Simulation summary

Crystal  System  Method  Remark  Segregation energy from the film's middle (negative if favorable) [eV per La]
a free-standing (-111) film of 6 cation layers cut from monoclinic (P21/c) Hf0.5Zr0.5O2  Hf and Zr in alternate planes, with 2 H2O taken up on each face, doped with 2 La for Hf and 1 O vacancy per 44 Å² cell, dopants in the second cation layer at the face with the higher vacuum level before doping  PBEsol on r2SCAN+rVV10 geometries  the same calculation in r2SCAN+rVV10 missed its lab check  -0.193
slab model of the monoclinic HfO2 (-111) surface (P21/c, free-standing, 6 cation layers)  with 2 H2O taken up on each face, doped with 1 La for Hf and 1 interstitial H per 44 Å² cell, dopants in the outermost cation layer  LDA on r2SCAN+rVV10 geometries  the same calculation in r2SCAN+rVV10 missed its lab check  -1.509